{"formula": "SiCl3N(CH3)2(a) → SiCl2N(CH3)2(a) + Cl(a) on the Si-terminated (111) face of NiSi2", "xc": "harmonic transition-state theory on RPBE//rev-vdW-DF2", "log10 of the reverse reaction rate per site in s⁻¹ at unit coverages and 300 °C": -6.2, "log10 of the reactive sticking coefficient at 300 °C": -20.8}
{"formula": "the reaction IrCp(CO)2* + O* → IrCp(CO)* + CO2* on Ir(111)", "xc": "harmonic transition-state theory on rev-vdW-DF2", "remark": "this method missed its lab check on barriers; a lower minimum than the products' lies just after the saddle; only an estimate, as no saddle converged", "log10 of the reverse reaction rate per site in s⁻¹ at unit coverages and 300 °C": 7.4}
{"formula": "Me-amd* + SiCl3* formation from SiCl3N(C(CH3)(NCH3))(CH3)* on (111)-oriented, Ni/Si-terminated NiSi", "case": "Me-amd: N,N'-dimethylacetamidinate", "xc": "harmonic transition-state theory on RPBE//rev-vdW-DF2", "remark": "only an estimate, as no saddle converged", "log10 of the reverse reaction rate per site in s⁻¹ at unit coverages and 300 °C": -9.6, "log10 of the reactive sticking coefficient at 300 °C": -20.3}
{"formula": "the reaction SiHF3* → SiHF2* + F* on Si-terminated C54-TiSi2(111)", "xc": "harmonic transition-state theory on RPBE//rev-vdW-DF2", "remark": "a lower path, on which other bonds change too, may exist", "log10 of the reverse reaction rate per site in s⁻¹ at unit coverages and 300 °C": 2.1, "log10 of the reactive sticking coefficient at 300 °C": -16.6}
{"formula": "decomposition AlH2Br* → AlH2* + Br* over Al-terminated γ-TiAl(110)", "xc": "harmonic transition-state theory on RPBE//rev-vdW-DF2", "log10 of the reverse reaction rate per site in s⁻¹ at unit coverages and 300 °C": 11.6, "log10 of the reactive sticking coefficient at 300 °C": 0.0}
{"formula": "dissociation step *Al(CH3)Br → *AlBr + *CH3 on the (110) facet of Mo", "xc": "harmonic transition-state theory on RPBE//rev-vdW-DF2", "remark": "the barrier may be far too high, as the path may not begin at the reactant's lowest pose; no saddle, as the path falls straight to the products", "log10 of the reverse reaction rate per site in s⁻¹ at unit coverages and 300 °C": 6.6}
{"formula": "reaction AlCpCl* → Al(Cp)* + Cl* on Al-terminated RuAl(100)", "xc": "harmonic transition-state theory on rev-vdW-DF2", "remark": "this method missed its lab check on barriers; a lower minimum than the products' lies just after the saddle", "log10 of the reverse reaction rate per site in s⁻¹ at unit coverages and 300 °C": 11.4}
{"formula": "surface reaction AlHCl2_ads → AlHCl_ads + Cl_ads on single-crystal Co(0001)", "xc": "harmonic transition-state theory on r2SCAN+rVV10//rev-vdW-DF2", "remark": "the same calculation in rev-vdW-DF2 missed its lab check on barriers; the path may not begin at the reactant's pose", "log10 of the reverse reaction rate per site in s⁻¹ at unit coverages and 300 °C": 12.0, "log10 of the reactive sticking coefficient at 300 °C": 0.0}
{"formula": "dissociation step *Al(CH3)Cl2 → *AlCl2 + *CH3 on the (110) facet of W", "xc": "harmonic transition-state theory on rev-vdW-DF2", "remark": "this method missed its lab check on barriers; a pose with a barely broken bond is lower; no saddle, as the path falls straight to the products", "log10 of the reverse reaction rate per site in s⁻¹ at unit coverages and 300 °C": 9.2}
{"formula": "the reaction Ru(C6H6)(tmm)* → Ru(tmm)* + C6H6* on Ru(0001)", "case": "tmm: trimethylenemethane", "xc": "harmonic transition-state theory on RPBE//rev-vdW-DF2", "remark": "the path may rise further; only an estimate, as no saddle converged", "log10 of the reverse reaction rate per site in s⁻¹ at unit coverages and 300 °C": -13.7, "log10 of the reactive sticking coefficient at 300 °C": -16.2}
{"formula": "the reaction Ti(C2H5)Br3* + H* → TiBr3* + C2H6* on Al-terminated Al3Ti(110)", "xc": "harmonic transition-state theory on optB88-vdW//rev-vdW-DF2", "remark": "the same calculation in rev-vdW-DF2 missed its lab check on barriers; the program warned about an electronic state", "log10 of the reverse reaction rate per site in s⁻¹ at unit coverages and 300 °C": 1.3}
{"formula": "the reaction Cu(hfac)(cod)* + H* → Cu(cod)* + Hhfac* on Al-terminated θ-CuAl2(001)", "case": "Hhfac: hexafluoroacetylacetone (enol), cod: 1,5-cyclooctadiene, hfac: hexafluoroacetylacetonate", "xc": "harmonic transition-state theory on optB88-vdW//rev-vdW-DF2", "remark": "the same calculation in rev-vdW-DF2 missed its lab check on barriers; the barrier may be far too high, as the path may not begin at the reactant's lowest pose; only an estimate, as no saddle converged", "log10 of the reverse reaction rate per site in s⁻¹ at unit coverages and 300 °C": 1.4}
{"formula": "reaction Ti(N(CH3)2)CpN* + H* → TiCpN* + HN(CH3)2* on N/Ti-terminated TiN(100)", "xc": "harmonic transition-state theory on RPBE//rev-vdW-DF2", "remark": "the saddle is only one stage's, and another may be higher; a lower minimum than the products' lies just after the saddle; DFT didn't follow the whole path", "log10 of the reverse reaction rate per site in s⁻¹ at unit coverages and 300 °C": 9.4}
{"formula": "H2* → 2 H* on CH2CHCH2-precovered Rh(111) (3.0 CH2CHCH2/nm²)", "case": "1.01 nm² of surface per periodic cell", "xc": "harmonic transition-state theory on rev-vdW-DF2", "remark": "this method missed its lab check on clean surfaces' barriers", "log10 of the reverse reaction rate per site in s⁻¹ at unit coverages and 300 °C": 7.5, "log10 of the unblocked reaction probability per gas-surface encounter at 300 °C (no blocking by the layer)": 0.0}
{"formula": "reaction AlCpI2* → AlI2* + (Cp)* on Al/Co-terminated CoAl(110)", "xc": "harmonic transition-state theory on optB88-vdW//rev-vdW-DF2", "remark": "the same calculation in rev-vdW-DF2 missed its lab check on barriers; a bond is so stretched that an adsorbate may be little more than its pieces; the barrier may be far too high, as the path may not begin at the reactant's lowest pose; only an estimate, as no saddle converged", "log10 of the reverse reaction rate per site in s⁻¹ at unit coverages and 300 °C": 9.4}
{"formula": "the reaction MoO(NH)Cl3* + H* → MoO(NH)Cl2* + HCl* on Mo/N-terminated β-Mo2N(001)", "xc": "harmonic transition-state theory on rev-vdW-DF2", "remark": "this method missed its lab check on barriers; a lower minimum than the products' lies just after the saddle; a much lower path may exist; only an estimate, as no saddle converged", "log10 of the reverse reaction rate per site in s⁻¹ at unit coverages and 300 °C": 5.9}